First-principles data

According to DFT-r2SCAN, GaRhF6 (space group R-3) (at 300 K) has a 100 × F$_{cubic}$/F$_{harmonic}$ at classical thermal displacements of 17, a Γ$_{4ph}$ as a percentage of Γ$_{total}$ for heat-carrying phonons of 6 and a Wigner coherence term as a percentage of total κ$_L$ of 2.
At the DFT-r2SCAN level, marcasite-type NiSe2 (space group Pnnm) (at 600 K) shows a 100 × F$_{cubic}$/F$_{harmonic}$ at classical thermal displacements of 26, a Γ$_{4ph}$ as a percentage of Γ$_{total}$ for heat-carrying phonons of 17 and a Wigner coherence term as a percentage of total κ$_L$ of 3.
According to r²SCAN+rVV10, Ag2Ga2Te3Se (space group C2) (at 300 K) has a 100 × F$_{cubic}$/F$_{harmonic}$ at classical thermal displacements of 22, a Γ$_{4ph}$ as a percentage of Γ$_{total}$ for heat-carrying phonons of 26 and a Wigner coherence term as a percentage of total κ$_L$ of 9.
At the r²SCAN+rVV10 level, Al$_2$BiSb (space group I$\bar{4}$2d) (calculated at 300 K) shows a 100 × F$_{cubic}$/F$_{harmonic}$ at classical thermal displacements of 18, a Γ$_{4ph}$ as a percentage of Γ$_{total}$ for heat-carrying phonons of 15 and a Wigner coherence term as a percentage of total κ$_L$ of 1.
At the DFT-r2SCAN level, lanthanum(III) selenite (La$_2$(SeO$_3$)$_3$) (space group Pnma) (calculated at 300 K) shows a 100 × F$_{cubic}$/F$_{harmonic}$ at classical thermal displacements of 15, a Γ$_{4ph}$ as a percentage of Γ$_{total}$ for heat-carrying phonons of 15 and a Wigner coherence term as a percentage of total κ$_L$ of 38.
According to DFT-r2SCAN, LiSrAlF6 (space group P-31c) (at 300 K) has a 100 × F$_{cubic}$/F$_{harmonic}$ at classical thermal displacements of 18, a Γ$_{4ph}$ as a percentage of Γ$_{total}$ for heat-carrying phonons of 12 and a Wigner coherence term as a percentage of total κ$_L$ of 22.
According to DFT-r2SCAN, BaY$_2$ZnO$_5$ (space group Pnma) (calculated at 300 K) has a 100 × F$_{cubic}$/F$_{harmonic}$ at classical thermal displacements of 15, a Γ$_{4ph}$ as a percentage of Γ$_{total}$ for heat-carrying phonons of 9 and a Wigner coherence term as a percentage of total κ$_L$ of 20.
At the r²SCAN+rVV10 level, Sr$_2$CaSe$_3$ (space group P$\bar{3}$m1) (calculated at 600 K) shows a 100 × F$_{cubic}$/F$_{harmonic}$ at classical thermal displacements of 25, a Γ$_{4ph}$ as a percentage of Γ$_{total}$ for heat-carrying phonons of 21 and a Wigner coherence term as a percentage of total κ$_L$ of 5.
At the r²SCAN+U level, BiMnSbO$_6$ (space group P$\bar{3}$1c) (calculated at 600 K) shows a 100 × F$_{cubic}$/F$_{harmonic}$ at classical thermal displacements of 19, a Γ$_{4ph}$ as a percentage of Γ$_{total}$ for heat-carrying phonons of 14 and a Wigner coherence term as a percentage of total κ$_L$ of 17.
At the DFT-r2SCAN level, La2MnZrS6 (space group P21/c) (at 600 K) shows a 100 × F$_{cubic}$/F$_{harmonic}$ at classical thermal displacements of 26, a Γ$_{4ph}$ as a percentage of Γ$_{total}$ for heat-carrying phonons of 17 and a Wigner coherence term as a percentage of total κ$_L$ of 38.
According to DFT-r2SCAN, potassium hexafluoroplatinate (K$_2$PtF$_6$) (space group P$\bar{3}$m1) (calculated at 300 K) has a 100 × F$_{cubic}$/F$_{harmonic}$ at classical thermal displacements of 18, a Γ$_{4ph}$ as a percentage of Γ$_{total}$ for heat-carrying phonons of 23 and a Wigner coherence term as a percentage of total κ$_L$ of 21.
According to r²SCAN+rVV10, AgMgInSe$_3$ (space group Cm) (calculated at 300 K) has a 100 × F$_{cubic}$/F$_{harmonic}$ at classical thermal displacements of 23, a Γ$_{4ph}$ as a percentage of Γ$_{total}$ for heat-carrying phonons of 38 and a Wigner coherence term as a percentage of total κ$_L$ of 8.
At the r²SCAN+rVV10 level, Sr$_5$Bi$_2$Te$_2$S$_6$ (space group P$\bar{3}$m1) (calculated at 300 K) shows a 100 × F$_{cubic}$/F$_{harmonic}$ at classical thermal displacements of 20, a Γ$_{4ph}$ as a percentage of Γ$_{total}$ for heat-carrying phonons of 8 and a Wigner coherence term as a percentage of total κ$_L$ of 6.
At the r²SCAN+rVV10 level, Ba$_4$SnP$_4$ (space group P4$_2$/nmc) (calculated at 300 K) shows a 100 × F$_{cubic}$/F$_{harmonic}$ at classical thermal displacements of 20, a Γ$_{4ph}$ as a percentage of Γ$_{total}$ for heat-carrying phonons of 8 and a Wigner coherence term as a percentage of total κ$_L$ of 8.
According to DFT-r2SCAN, CaAsP (space group C2) (calculated at 300 K) has a 100 × F$_{cubic}$/F$_{harmonic}$ at classical thermal displacements of 19, a Γ$_{4ph}$ as a percentage of Γ$_{total}$ for heat-carrying phonons of 4 and a Wigner coherence term as a percentage of total κ$_L$ of 3.
At the DFT-r2SCAN level, BaMg3(P2O7)2 (space group P21/c) (at 300 K) shows a 100 × F$_{cubic}$/F$_{harmonic}$ at classical thermal displacements of 13, a Γ$_{4ph}$ as a percentage of Γ$_{total}$ for heat-carrying phonons of 5 and a Wigner coherence term as a percentage of total κ$_L$ of 15.
At the DFT-r2SCAN level, BiInO3 (space group R-3) (at 300 K) shows a 100 × F$_{cubic}$/F$_{harmonic}$ at classical thermal displacements of 16, a Γ$_{4ph}$ as a percentage of Γ$_{total}$ for heat-carrying phonons of 9 and a Wigner coherence term as a percentage of total κ$_L$ of 17.
At the DFT-r2SCAN level, EuSnSbO$_6$ (space group P312) (calculated at 600 K) shows a 100 × F$_{cubic}$/F$_{harmonic}$ at classical thermal displacements of 20, a Γ$_{4ph}$ as a percentage of Γ$_{total}$ for heat-carrying phonons of 7 and a Wigner coherence term as a percentage of total κ$_L$ of 7.
According to r²SCAN+U, Zn$_2$MnTa$_2$O$_8$ (space group C2/c) (calculated at 300 K) has a 100 × F$_{cubic}$/F$_{harmonic}$ at classical thermal displacements of 15, a Γ$_{4ph}$ as a percentage of Γ$_{total}$ for heat-carrying phonons of 7 and a Wigner coherence term as a percentage of total κ$_L$ of 12.
At the DFT-r2SCAN level, PbCuAsO4 (space group P-1) (at 300 K) shows a 100 × F$_{cubic}$/F$_{harmonic}$ at classical thermal displacements of 17, a Γ$_{4ph}$ as a percentage of Γ$_{total}$ for heat-carrying phonons of 14 and a Wigner coherence term as a percentage of total κ$_L$ of 10.
At the r²SCAN+U+rVV10 level, FeIrBr6 (space group P-31c) (at 600 K) shows a 100 × F$_{cubic}$/F$_{harmonic}$ at classical thermal displacements of 26, a Γ$_{4ph}$ as a percentage of Γ$_{total}$ for heat-carrying phonons of 14 and a Wigner coherence term as a percentage of total κ$_L$ of 9.
According to DFT-r2SCAN, Ir4Si5 (space group P21/m) (at 600 K) has a 100 × F$_{cubic}$/F$_{harmonic}$ at classical thermal displacements of 20, a Γ$_{4ph}$ as a percentage of Γ$_{total}$ for heat-carrying phonons of 9 and a Wigner coherence term as a percentage of total κ$_L$ of 8.
According to DFT-r2SCAN, CdSbS$_2$Cl (space group Pnma) (calculated at 300 K) has a 100 × F$_{cubic}$/F$_{harmonic}$ at classical thermal displacements of 19, a Γ$_{4ph}$ as a percentage of Γ$_{total}$ for heat-carrying phonons of 17 and a Wigner coherence term as a percentage of total κ$_L$ of 31.
According to DFT-r2SCAN, LiSr$_2$(CN$_2$)I$_3$ (space group Fd$\bar{3}$m) (calculated at 300 K) has a 100 × F$_{cubic}$/F$_{harmonic}$ at classical thermal displacements of 17, a Γ$_{4ph}$ as a percentage of Γ$_{total}$ for heat-carrying phonons of 13 and a Wigner coherence term as a percentage of total κ$_L$ of 35.